DFT results

When the complex formed by a scandium-for-hafnium substitution and a tantalum-for-hafnium substitution in ferroelectric orthorhombic HfO2 is calculated with HSE06 (remark: some electrons of Sc_Hf–Ta_Hf(-4) may be the host's own), the defect magnetic moment μ in the q = -4 state is 0 μB.